{"formula": "GaSe (gallium selenide)", "case": "As_Se in a sheet, 1 of 18 replaced", "xc": "PBEsol", "remark": "doubtful", "substitution energy [eV]": 1.80}
{"formula": "Ti₂InN MAX phase", "case": "Pb_In, 1 of 8 replaced", "xc": "PET-MAD-S 1.6 (machine-learned potential)", "substitution energy [eV]": 0.74}
{"formula": "HfPtSe3Te", "sg": "P3m1", "case": "Zr substituting for Hf, 1 in 4", "xc": "PBE+D3(BJ)", "substitution energy [eV]": -0.08}
{"formula": "TiTaSi4", "sg": "F222", "case": "Zr substituting for Ti, 1 in 6", "xc": "r2SCAN", "substitution energy [eV]": 0.21}
{"formula": "rock-salt silver chloride", "case": "Cd_Ag, 1 of 16 replaced", "xc": "SevenNet-0 (machine-learned potential)", "substitution energy [eV]": -1.05}
{"formula": "CdZnO₂", "sg": "P3m1, trigonal", "case": "F_O (next to 4 Zn), 1 of 16 replaced", "xc": "SevenNet-0 (machine-learned potential)", "substitution energy [eV]": -0.84}
{"formula": "Ga₁₀AlInP₁₀As₂", "sg": "P1, triclinic", "case": "Se_P (site 9 of 10), 1 of 10 replaced", "xc": "PBEsol", "remark": "doubtful", "substitution energy [eV]": 0.47}
{"formula": "Lu₂CaS₄", "sg": "I4₁/amd, tetragonal", "case": "Zn_Ca, 1 of 4 replaced", "xc": "BLYP+D3", "remark": "doubtful: it includes the strain energy of another functional's geometry", "substitution energy [eV]": 3.55}
{"formula": "WMoSe2Te2", "sg": "P-6m2", "case": "Ta substituting for W, 1 in 4", "xc": "rSCAN", "remark": "doubtful: it includes the strain energy of another functional's geometry", "substitution energy [eV]": -1.13}
{"formula": "InSbSTe₂", "sg": "R3m, rhombohedral", "case": "P_Te (next to 3 Sb), 1 of 14 replaced", "xc": "SevenNet-l3i5 (machine-learned potential)", "remark": "doubtful: it includes the strain energy of another functional's geometry", "substitution energy [eV]": 0.29}
{"formula": "Na4PBr", "sg": "R-3m", "case": "S substituting for Br, 1 in 4", "xc": "PBEsol", "substitution energy [eV]": 0.55}
{"formula": "SiGe", "sg": "P-6m2", "case": "B substituting for Si (next to 4 Si), 1 in 16", "xc": "optB88-vdW", "remark": "doubtful: it includes the strain energy of another functional's geometry", "substitution energy [eV]": 0.71}
{"formula": "fluorite-type purple plague", "case": "Cu_Au, 1 of 16 replaced", "xc": "r2SCAN+D3(BJ)", "substitution energy [eV]": 0.87}
{"formula": "Ba₂ZrTiO₆", "sg": "Pmm2, orthorhombic", "case": "In_Ti, 1 of 4 replaced", "xc": "PBEsol", "substitution energy [eV]": 6.49}
{"formula": "Hf₂Zr₃S₁₀", "case": "P_S (site 2 of 5) in a sheet, 1 of 20 replaced", "xc": "PBE", "substitution energy [eV]": 2.69}
{"formula": "CaCdF₄", "sg": "R-3m, rhombohedral", "case": "In_Ca, 1 of 4 replaced", "xc": "PBE", "substitution energy [eV]": 5.83}
{"formula": "diamond-cubic germanium", "case": "Sn_Ge, 1 of 32 replaced", "xc": "MACE-MPA-0 (machine-learned potential)", "substitution energy [eV]": 0.24}
{"formula": "WMoO₂S₂", "sg": "P-6m2, hexagonal", "case": "F_S, 1 of 8 replaced", "xc": "r2SCAN", "remark": "doubtful: it includes the strain energy of another functional's geometry", "substitution energy [eV]": -1.28}
{"formula": "Pt₃Se₄Te₂", "sg": "P3m1, trigonal", "case": "Fe_Pt (site 3 of 3), 1 of 12 replaced", "xc": "PET-OMat-S (machine-learned potential)", "remark": "doubtful: it includes the strain energy of another functional's geometry", "substitution energy [eV]": 0.64}
{"formula": "Sb₄Se₃Te₃", "sg": "Pm, monoclinic", "case": "P_Te (site 1 of 3), 1 of 12 replaced", "xc": "LDA", "remark": "doubtful: it includes the strain energy of another functional's geometry", "substitution energy [eV]": 0.76}
{"formula": "NiTi2", "sg": "Fm-3m", "case": "Pt substituting for Ni, 1 in 8", "xc": "PET-OMat-S (machine-learned potential)", "substitution energy [eV]": -1.41}
{"formula": "Ta₅NbN₃", "sg": "Cm, monoclinic", "case": "O_N (site 2 of 2), 1 of 9 replaced", "xc": "SevenNet-l3i5 (machine-learned potential)", "substitution energy [eV]": 0.16}
{"formula": "gamma-magnesium orthosilicate", "case": "Al_Si, 1 of 4 replaced", "xc": "SevenNet-0 (machine-learned potential)", "substitution energy [eV]": 1.52}
{"formula": "hexagonal close-packed osmium", "case": "Ag_Os, 1 of 36 replaced", "xc": "SevenNet-0 (machine-learned potential)", "substitution energy [eV]": 2.54}